Q: What does r2SCAN meta-GGA give for Re at the Σ13 (431) symmetric tilt grain boundary about [-111] in bcc Mo (one solute per 1.01 nm² of GB, occupying the Mo site that is most compressed) (remark: this method missed its lab check)?
A: The segregation energy from a substitutional site in bulk Mo (negative if bound) is -0.36 eV.